* Cs3InP2 in Ibam: r2SCAN+rVV10 theoretical direct band gap 1.03 eV
* KGeTe in Cmcm: r2SCAN, for the best-conducting or the mean polarisation photon energy at which the imaginary part of the interband dielectric function reaches 1 (highest-conductivity polarization or polarization average) 0.74 eV, lowest plasmon energy for the most conductive or the average polarisation 2.81 eV